Calculated properties

1. La3Pd3Au2 (P-62m): r²SCAN magnetization M 0.00 μB/atom